{"compound": "B1 N3 Sr3", "space_group": "#123", "system": "interstitial N", "method": "HSE06", "(+/0) level relative to the valence band maximum [eV]": 0.64, "(+/0) level's depth below the conduction band minimum [eV]": 0.69, "(0/-) level relative to the valence band maximum [eV]": 0.85, "(0/-) level's depth below the conduction band minimum [eV]": 0.48}
{"compound": "zircon-type HfSiO4", "system": "N substitutional on O paired with a F substitutional on O", "method": "HSE06", "remark": "F_O–N_O(+5) may not be converged; the host may rearrange around F_O–N_O(+5)", "M_tot (q = +5) [Bohr magnetons]": 1}
{"compound": "BaCa2(CO3)2F2", "space_group": "Cmcm", "system": "(110) surface, ending in O over C, from the bulk band edges", "method": "r²SCAN", "CBM depth below vacuum [eV]": 0.62}
{"compound": "Tb2Al3Si2", "space_group": "C2/m", "system": "(010) surface, ending in Tb2Al3Si2 over Tb2Al3Si2", "method": "r²SCAN", "outward relaxation of surface Si atoms relative to the slab center [angstrom]": 0.14, "outward relaxation of surface Al atoms relative to the slab center [angstrom]": -0.02, "outward relaxation of surface Tb atoms relative to the slab center [angstrom]": 0.03}